According to DFT (PBE), SiIn [Fm-3m] has a formation energy from the elements of 0.43 eV per atom. At the rVV10 level, rhombohedral GePb2C2 [#160] shows a formation energy from the elements of 0.95 eV per atom. At the DFT-LDA level, hexagonal SrMg4Zr [#187] shows a formation energy from the elements of 0.11 eV per atom. According to DFT (PBE), monoclinic Au3Cu5O4 [#5] (remark: doubtful: it includes the strain energy of another functional's geometry) has a formation energy from the elements of -0.23 eV per atom. According to SevenNet-0 (machine-learned potential), trigonal RuNiCu [#156] has a formation energy from the elements of 0.15 eV per atom. At the DFT (r2SCAN) level, TiHfCN [P4/mmm] shows a formation energy from the elements of -1.49 eV per atom. At the DFT-LDA level, trigonal CaSn2AsBi [#156] shows a formation energy from the elements of -0.22 eV per atom. According to DFT (PBE), rhombohedral BaAl2PbO6 [#155] has a formation energy from the elements of -2.17 eV per atom.